r²SCAN+rVV10 run on adsorbate-free Ir(111), band of the skeletal bend at N bonded to two C and two Ir (mixed with the rock of CH3 bonded to N; the highest in wavenumber of 3 such; one mode per cell) at the reacting site after the step Ti(NMe2)4 → Ti(NMe2)3* + NMe2*, lateral cell size 1.0 nm² (remark: the product may have lower forms) finished: contribution of the assigned motion to the band = 51 %
r²SCAN+rVV10 run on amorphous InGaZnO4 with 6.9 OH/nm², band of the bend of OH bonded to two Zn (mixed with the bend of OH bonded to Ga and In; the lower in wavenumber of 2 such; one mode per cell) at the reacting site after the step O-SiH2(NEt2)* + H2O → O-SiH2(OH)* + HNEt2 (earlier: SiH2(NEt2)2 binds at O-H and loses NEt2 as HNEt2), lateral cell size 1.2 nm² (remark: one small patch, and a learned potential made the glass; the product may have lower forms) finished: contribution of the assigned motion to the band = 71 %
r²SCAN+rVV10 run on 2×1-reconstructed (100) face of silicon with each row consisting of identically oriented NH2–Si–Si–H dimers, band of the rock of CH3 bonded to C (mixed with the C-C stretch of CH3 bonded to C; the higher in wavenumber of 2 such; 2 modes per cell) at the reacting site after the step N-H* + Hf(NEtMe)4 → N-Hf(NEtMe)3* + HNEtMe, lateral cell size 1.2 nm² (remark: the product may have lower forms) finished: contribution of the assigned motion to the band = 33 %
r²SCAN+rVV10 run on hydroxylated (001)-oriented monoclinic HfO2 surface with 7.6 × 10¹⁴ bridging OH/cm², band of the antisymmetric Hf-O stretch of O bonded to three Hf (mixed with the skeletal bend at Hf bonded to Cl and four O; Hf-O stretch of O bonded to two Hf; the 2nd highest in wavenumber of 3 such; one mode per cell) at the reacting site after the step O-H* + (O)2HfCl2* → (O)3HfCl* + HCl (earlier: HfCl4 binds at O-H and loses Cl as HCl, then the grafted group loses Cl as HCl to another O-H; one surface proton had also moved), lateral cell size 1.1 nm² (remark: the product may have lower forms; less sure, as it couples to atoms that were held) finished: contribution of the assigned motion to the band = 40 %